{"compound": "Sc4Ru3Pd", "space_group": "I4/mmm", "method": "WC", "calculated bandgap energy [eV]": 0.0}